| formula | symmetry | case | theory | result |
|---|---|---|---|---|
| InSbO3 | R3m | Pb substituting for Sb, 1 in 7 | r²SCAN+rVV10 | total spin moment per cell 1 μB; maximum atom-resolved spin moment 0.136 μB |
| monoclinic CoNiInSb(100) | P21, monoclinic | 14.6 Å slab | DFT-HSE06 | calculated band gap 0.00 eV |